Zn at the Σ5(001) twist GB in fcc Ir (sitting substitutionally on Ir positions, solute excess counted as 1.35 solute atoms per nm²) was studied in r²SCAN, where its shortest Zn-Ir distance equals 2.77 Å, its Bader charge of the Zn solute equals 0.69 e and its expansion normal to the boundary, relative to the clean one equals 0.00 Å.